Simulation summary

## Pca2_1 Hf0.5Zr0.5O2 (001) slab in vacuum (6 cation layers), polar axis: c, cation order: alternating Hf/Zr planes, cell: 1×2 (53 Å²), adsorbates per cell: 3 OH⁻ (positive face) and 3 H⁺ (negative face)
r2SCAN+rVV10 results
remark: not checked against measurements; includes the effect of the field from its faces' net charge; rough, as the bare film leaves this phase
reaction energy relative to the bare film per pair of charges added to the surfaces, with uptake of H2O (negative if favorable): -2.026 eV